Computed values

## NiF2 adsorbed on the (010) surface of NiSi with mixed Ni/Si termination (lattice parameters b < a < c)
rev-vdW-DF2 results
remark: this method missed its lab check on binding energies; some starts fell apart, so it may be short-lived
adsorption free energy in the harmonic approximation at 200 °C and 10 Pa: -2.01 eV
adsorption free energy in the harmonic approximation at 300 °C and 10 Pa: -1.75 eV
adsorption free energy in the harmonic approximation at 400 °C and 10 Pa: -1.50 eV

## gas-phase reaction Sn(CH2SiMe3)Cl3 → SnCl3 + CH2SiMe3
a collision-limit estimate on CCSD(T)//PBE0-D3(BJ) results
remark: not checked against measurements
log10 of the upper-bound first-order rate constant (s⁻¹) in the high-pressure limit at 200 °C: -12.8
log10 of the upper-bound first-order rate constant (s⁻¹) in the high-pressure limit at 300 °C: -7.0
log10 of the upper-bound first-order rate constant (s⁻¹) in the high-pressure limit at 400 °C: -2.9

## Al(CH3CH(CH2)CH3)2(CH3CH(CH3)O) adsorbed on Al-terminated Al3Ti(110)
detailed balance with unit sticking on optB88-vdW//rev-vdW-DF2 results
remark: the same calculation in rev-vdW-DF2 missed its lab check on binding energies; some starts fell apart, so it may be short-lived
lg(k_des/s⁻¹) at T = 200 °C: -3.0
lg(k_des/s⁻¹) at T = 300 °C: 0.8
lg(k_des/s⁻¹) at T = 400 °C: 3.4

## amorphous In2O3, O atom (bonded to 3 In; 2.97 Å from the defect) at an O vacancy (charge +2; the missing O was bonded to 4 In; nearest metals In at 2.0 Å, In at 2.4 Å, In at 2.5 Å, In at 2.7 Å and In at 3.2 Å)
DFT-r2SCAN results
remark: such values missed their lab check; a learned potential made the glass; includes a lasting rearrangement of the glass
nuclear quadrupole coupling constant C_Q of ¹⁷O: 5.01 MHz
asymmetry parameter η of the electric field gradient tensor: 0.46

## H-containing amorphous SiBCN (8 at.% H, simulated as Si28B24N54C8H10), reaction Si-C + H2O → Si-OH + H-C of one molecule with one Si-C bond, for one representative 1.81 Å Si–C bond, attacked Si coordinated by 2 N and 2 C, leaving C by 2 B and 2 Si, at 81°, 104° and 132° to the breaking bond
rev-vdW-DF2 on r²SCAN+rVV10 geometries results
remark: not checked against measurements; the glass is a bond-switching model; this glass's gap and easiest reactions may be those of defects
encounter complex energy relative to the infinitely separated molecule and glass: -0.71 eV

## PtO⁺ + Cl + 2e⁻ channel in electron ionization of gaseous PtOCl
r²SCAN-D4//ωB97X-D3(BJ) results
remark: not checked against measurements; a ground state's spin is unsure
thermodynamic energy threshold E_thr at 0 K: 13.59 eV

## InGaZnO4 (IGZO) in P2/m, no. 10, V_Ga-V_O, cation-ordered structure, O site coordinated by 2 Ga + 2 Zn, average distance 1.99 Å, total magnetic moment 1 μB for q = +2 and 2 μB for q = +1, metastable configuration for q = +2
HISS results
remark: may be a broken-symmetry spin state; one charge is never the lowest (negative U); such values missed their lab check
emission FWHM at 0 K for electron capture in charge state +2: 0.51 eV

## zinc-blende gallium arsenide, Pb_Ga center
r²SCAN with HSE06 band edges results
remark: this method missed its lab check on levels
E_ZPL (hole capture, initial charge 0): 1.20 eV
relaxation energy for hole capture in charge state 0: 0.14 eV
mean phonon energy ħω for hole capture at q = 0: 26 meV
Huang–Rhys factor S (lower bound, hole capture, q = 0): 5.3
classical barrier height E_b for nonradiative h⁺ capture at q = 0: 2.10 eV
PL FWHM (300 K, hole capture, initial charge 0): 0.20 eV

## hydroxylated monoclinic ZrO2(-111), with 4.5 bridging OH per nm², reaction O-H* + MoO2Cl2 → O-MoO2Cl* + HCl, 1.33 nm² cell
r²SCAN+rVV10 results
remark: this method missed its lab check on barriers; a higher saddle may lie on the way; includes a rearrangement of the surface; the saddle covers only part of the step
surface reaction barrier starting from the adsorbed state: 0.50 eV

## Ir (iridium) in Fm-3m, no. 225, unsupported Ø 0.57 nm nanowire with [111] axial orientation, made, 12-atom repeat unit
RPBE on rescaled r²SCAN geometries results
remark: functionals differ widely on its moments
g(E_F), electronic density of states per atom at the Fermi level: 1.28 states/(eV atom)

## N-for-O substitution in amorphous In-Zn oxide with 1 In to every 2 Zn, on the site of a host O formerly bound to In (2.11 Å), In (2.13 Å), In (2.26 Å) and In (2.32 Å)
DFT-HSE06 results
remark: a learned potential made the glass; not checked against measurements, and a related check on crystals missed; a single hole may be bound too weakly; one site in one model
E_c − ε(0/-): 1.23 eV
ε(0/-) − E_v: 0.83 eV

## V_O defect in amorphous In-Zn oxide, In/Zn = 2/1, per-site values, averaged
DD-PBE0 results
remark: a learned potential made the glass; not checked against measurements
lowest single-step vacancy migration energy, charge state +2: 0.64 eV

## isolated neutral As–Y diatomic system, lowest state identified, spin-unrestricted SCF
scalar-relativistic r²SCAN results
total spin squared ⟨S²⟩ at an interatomic distance of 0.7 Å: 2.00
total spin squared ⟨S²⟩ at an interatomic distance of 0.8 Å: 2.00
total spin squared ⟨S²⟩ at an interatomic distance of 0.9 Å: 2.00
total spin squared ⟨S²⟩ at an interatomic distance of 1 Å: 2.01
total spin squared ⟨S²⟩ at an interatomic distance of 1.1 Å: 2.01
total spin squared ⟨S²⟩ at an interatomic distance of 1.2 Å: 2.00

## wurtzite AlN with 33.3% Gd on the cation sublattice, fully relaxed, single Al32Gd16N48 SQS
r²SCAN+rVV10 results
ECN of Al: 3.9
d_mean(Al), bond length: 1.924 angstrom
ECN of Gd: 4.0
d_mean(Gd), bond length: 2.258 angstrom
ECN of N: 3.3
d_mean(N), bond length: 1.966 angstrom

## methylated amorphous SiO2 (a model of SiOCH), with 2.8 Si-CH3 and 1.4 OH per nm², tris(dimethylamino)(methyl)silane adsorbed, 1.45 nm² cell, gas at 10 Pa
transition-state theory on HSE06-D3(BJ)//r²SCAN+rVV10 results
remark: not checked against measurements; one patch of a glass that a learned potential made; the slab may have a lower form
log10 θ_mol,eq (fractional, non-reactive) at 250 °C: -6.1

## wurtzite Al0.67Sc0.33N with 16.7% B on the cation sublattice, (0001) monodomain film, in-plane biaxial strain +1%, a single quasi-random Al24Sc16B8N48 configuration
DFT-r2SCAN results
remark: not checked against measurements
piezoelectric coefficient e33: 2.53 C/m²
piezoelectric coefficient e31: -0.51 C/m²
piezoelectric coefficient e15: -0.24 C/m²
e31,eff of a substrate-clamped thin film: -2.08 C/m²

## surface reaction CCHCHC(O)CHC_ads → CCHCHCCHC_ads + O_ads on single-crystal Rh(111)
optB88-vdW//rev-vdW-DF2 results
remark: not checked against measurements
reaction energy with each species adsorbed separately: -0.33 eV

## gas-phase dissociative ionization e⁻ + ZrCpF3 → ZrF3⁺ + Cp + 2 e⁻
B2GP-PLYP-D3(BJ)//ωB97X-D3(BJ) results
remark: not checked against measurements
thermodynamic energy threshold E_thr at 0 K: 12.25 eV

## diamond (carbon), Br_C center
DFT-r2SCAN results
shortest Br–C separation, defect charge +3: 1.83 angstrom
distance of the Br atom from the lattice site, charge +3: 0.01 angstrom
shortest Br–C separation, defect charge +2: 1.82 angstrom
distance of the Br atom from the lattice site, charge +2: 0.11 angstrom
shortest Br–C separation, defect charge +1: 1.83 angstrom
distance of the Br atom from the lattice site, charge +1: 0.26 angstrom

## reaction Ir(EtCp)(CO)2(g) → Ir(s) + 23/4 C(s) + CO2(g) + 9/4 CH4(g)
r²SCAN+rVV10//rev-vdW-DF2 results
remark: this method missed its lab check, putting depositions too far uphill
electronic energy change of the reaction, ΔE: -3.87 eV
reaction Gibbs energy at 200 °C with all gaseous species at partial pressures of 1 bar: -5.07 eV
reaction Gibbs energy at 300 °C with all gaseous species at partial pressures of 1 bar: -5.30 eV
reaction Gibbs energy at 400 °C with all gaseous species at partial pressures of 1 bar: -5.51 eV

## an isolated pair of neutral Mn and Lu atoms, lowest electronic state found, relative to the separate atoms
scalar-relativistic ωB97M-V results
remark: not checked against measurements
energy relative to the separated atoms at R = 0.7 Å: 641.4 eV
energy relative to the separated atoms at R = 0.8 Å: 357.1 eV
energy relative to the separated atoms at R = 0.9 Å: 203.7 eV
energy relative to the separated atoms at R = 1 Å: 119.8 eV
energy relative to the separated atoms at R = 1.1 Å: 72.04 eV
energy relative to the separated atoms at R = 1.2 Å: 43.82 eV

## the gas-phase dissociative ionization e⁻ + ScMe2(OH) → ScMe(OH)⁺ + CH3 + 2 e⁻
ωB97M-V//ωB97X-D3(BJ) results
remark: not checked against measurements
thermodynamic energy threshold E_thr at 0 K: 8.95 eV

## bare Ru(0001), reaction RuO4 → RuO3* + O* at a full inhibitor layer of 1,2,4-triazole (bound by triazole → C2H3N3*; 3.8 per nm²), 1.57 nm² cell, gas at 10 Pa
transition-state theory on rev-vdW-DF2//r²SCAN+rVV10 results
remark: not checked against measurements; its electronic state is in doubt; no saddle was found; the product can fall back, so it assumes a further step that takes 1 s; the products lie above the transition state; with estimated vibrations
log₁₀ of the net reaction rate per surface site (s⁻¹) at 150 °C, side reactions ignored: -4.2
log₁₀ of the net reaction rate per surface site (s⁻¹) at 250 °C, side reactions ignored: -3.4
log₁₀ of the net reaction rate per surface site (s⁻¹) at 350 °C, side reactions ignored: -2.9

## the gas-phase reaction WOCl4 + NH3 → WOCl3(NH2) + HCl
PBE0-D3(BJ) results
transition-state imaginary wavenumber (magnitude): 589 cm-1
internuclear distance of the partially broken N-H bond in the activated complex: 1.513 angstrom
internuclear distance of the partially broken W-Cl bond in the activated complex: 2.839 angstrom
interatomic distance between chlorine and hydrogen in the transition state, for the bond that forms: 1.416 angstrom
interatomic distance between tungsten and nitrogen in the transition state, for the bond that forms: 2.015 angstrom